First-principles data

## amorphous GeO2, reaction Ge-O + HCl → Ge-Cl + H-O of one molecule with one Ge-O bond, at one 1.74 Å bond picked as typical, with the attacked Ge bonded to 4 O, and the leaving O to 2 Ge at an angle of 127° to the bond, at the transition state
r2SCAN+rVV10 results
remark: a learned potential made the glass; other bonds change too; the attacked bond doesn't fully break; a higher saddle may lie on the way
Ge–O distance (attacked atom to leaving atom): 1.95 angstrom
Ge–Cl distance (attacked atom to the molecule's Cl): 2.49 angstrom
r(Cl_mol···H_transferred): 2.55 angstrom
r(leaving O···transferred H): 0.99 angstrom